Simulation summary

LaTiNO2 (I2_12_12_1)
functional: r2SCAN
lattice constant a: 5.614 Å
lattice constant b: 5.629 Å
lattice constant c: 7.778 Å
density: 6.291 g/cm³
mean distance to the nearest neighbour: 2.078 Å

LaSc2Ga3 (P4/mmm), biaxial ε_∥ = +0.8%, (001) plane
functional: HSE06
theoretical band gap: 0.00 eV

ScMn5 (F-43m)
functional: HSE06
remark: not the ground state; doubtful
shear modulus (Hill average): 31.41 GPa
Young's modulus (Hill average): 78.79 GPa
elastic constant C11: 99.25 GPa
elastic constant C12: 30.51 GPa
elastic constant C44: 29.58 GPa
Poisson's ratio (Hill average): 0.254

Sr2PdPtGe6 (Amm2)
functional: OFR2
theoretical band gap: 0.00 eV

BaZn2Ni (R3m)
functional: HSE06
lowest optical phonon at the zone centre (negative if imaginary): 39.73 cm⁻¹

BaSr3Cl4I4 (I4mm)
functional: DD-r2SCANH
theoretical band gap: 5.15 eV

CaIrSn (P4/nmm), biaxial ε_∥ = -1.5%, (001) plane
functional: HSE06
theoretical band gap: 0.00 eV

OsGa2 (I4/mmm)
functional: r2SCAN
lowest optical phonon at the zone centre (negative if imaginary): 156.4 cm⁻¹

CdZn3S2Se2 (R3m)
functional: r2SCAN
volume: 22.5 Å³ per atom

YScAl2N4 (C2/m)
functional: r2SCAN
static permittivity: 33.9

TlScF6 (R-3)
functional: vdW-DF2
volume: 15.3 Å³ per atom

CuAg3Si2Se6 (P1), under 1 GPa pressure
functional: HSE06
volume: 23.5 Å³ per atom